An N atom (bonded to 2 C and Si; one of 2 alike) of intact adsorbed SiH(NMe2)3 on dried amorphous SiO2, with strained, exposed Si and 1.4 free OH per nm² (coverage 0.69 per nm²) was studied in r2SCAN+rVV10 (remark: one small patch, and a learned potential made the glass; the surface is metastable, as it has a lower form; at best metastable, as a reacted form is lower), where its length of the shortest nitrogen–carbon bond equals 1.44 angstrom, its longest N–C bond length equals 1.46 angstrom, its d(N–Si) equals 1.69 angstrom and its height above the topmost non-hydrogen atom of the adsorbate-free surface equals 0.1 angstrom.
Within r2SCAN+rVV10, an N atom (in C6H18N3Sn; bonded to 2 C and Sn, and to Cu of the surface) of reacted Sn(NMe2)4 (split into C6H18N3Sn (on Cu) and C2H6N (on Cu)) on bare Cu(100) (coverage 0.99 per nm²) (remark: other products may be lower) is found to have a length of the shortest nitrogen–carbon bond of 1.46 angstrom, a longest N–C bond length of 1.47 angstrom, a d(N–Sn) of 2.20 angstrom, a bond length between adsorbate N and surface Cu of 2.04 angstrom and a height above the topmost non-hydrogen atom of the adsorbate-free surface of 2.2 angstrom.
An N atom (bonded to 2 C and Sn; one of 2 alike) of intact adsorbed Sn(NMe2)4 on bare NiSi(010), in the setting Pnma, whose b is the shortest axis (coverage 0.44 per nm²) was studied in r2SCAN+rVV10 (remark: the thin slab distorts; the surface is metastable, as it has a lower form; at best metastable, as a reacted form is lower), where its length of the shortest nitrogen–carbon bond equals 1.44 angstrom, its longest N–C bond length equals 1.45 angstrom, its d(N–Sn) equals 2.07 angstrom and its height above the topmost non-hydrogen atom of the adsorbate-free surface equals 3.9 angstrom.
Within r2SCAN+rVV10, an N atom (in C6H18N3Ti; bonded to 2 C and Ti; one of 2 alike) of the adsorbed product of the step Ti(NMe2)4 → Ti(NMe2)3* + NMe2* on clean Si(100)-p(2×2) with buckled dimers (adsorbate coverage of 0.85 per nm²) (remark: the product may have lower forms) is found to have a length of the shortest nitrogen–carbon bond of 1.44 angstrom, a longest N–C bond length of 1.45 angstrom, a d(N–Ti) of 1.88 angstrom and a height above the topmost non-hydrogen atom of the adsorbate-free surface of 3.2 angstrom.
Within r2SCAN+rVV10, an N atom (in C4H11NSi; bonded to 2 C and Si, and to Mo of the surface) of reacted SiH3(NEt2) (split into C4H11NSi (on Mo) and 2 × H (on Mo)) on bare Mo(110) surface (adsorbate coverage of 0.89 per nm²) (remark: other products may be lower) is found to have a length of the shortest nitrogen–carbon bond of 1.47 angstrom, a longest N–C bond length of 1.49 angstrom, a d(N–Si) of 1.85 angstrom, a bond length between adsorbate N and surface Mo of 2.30 angstrom and a height above the topmost non-hydrogen atom of the adsorbate-free surface of 2.3 angstrom.
An N atom (in C12H33N4Zr; bonded to 2 C and Zr; one of 2 alike) of reacted Zr(NEtMe)4 (turned into C12H33N4Zr (with H from the slab, on Ga and O)) on amorphous InGaZnO4 with 6.9 OH per nm² (coverage 0.43 per nm²) was studied in r2SCAN+rVV10 (remark: one small patch, and a learned potential made the glass; the surface is metastable, as it has a lower form; other products may be lower), where its length of the shortest nitrogen–carbon bond equals 1.45 angstrom, its longest N–C bond length equals 1.46 angstrom, its d(N–Zr) equals 2.11 angstrom and its height above the topmost non-hydrogen atom of the adsorbate-free surface equals 2.3 angstrom.
Within r2SCAN+rVV10, an N atom (bonded to 2 C and W, and to Ta of the surface; one of 2 alike) of intact adsorbed W(NtBu)2(NMe2)2 on bare cubic TaN(100), distorted (coverage 0.65 per nm²) (remark: the thin slab distorts; the surface is metastable, as it has a lower form; at best metastable, as a reacted form is lower; a bond of the surface opens) is found to have a length of the shortest nitrogen–carbon bond of 1.46 angstrom, a longest N–C bond length of 1.47 angstrom, a d(N–W) of 2.23 angstrom, a bond length between adsorbate N and surface Ta of 2.20 angstrom and a height above the topmost non-hydrogen atom of the adsorbate-free surface of 1.8 angstrom.